Computed values

RPBE predicts that Pt on Cu's site in Cu [Fm-3m] (remark: the same calculation in PBEsol missed its lab check) has a one third of the trace of the isotropic elastic dipole tensor, Tr(P)/3 (positive if the defect expands the lattice) of 3.3 eV.
RPBE gives Ir substituting for Ti (Ir_{Ti}) in rock-salt TiN (remark: not checked against measurements) a one third of the trace of the isotropic elastic dipole tensor, Tr(P)/3 (positive if the defect expands the lattice) of 3.8 eV.